Crystal & Symmetry & Case & Functional & E$_f$ [eV/atom] \\
\hline
GeIrNi & Pnma, orthorhombic & spin-paired calculation & r²SCAN & -0.20 \\
glaserite-type K$_3$Mo$_2$NaO$_8$ & P-3m1, trigonal & - & r²SCAN & -2.27 \\
SrTa2O6 & P-31m & - & r²SCAN & -3.26 \\
LiO$_3$V & R3c, rhombohedral & - & r²SCAN & -2.50 \\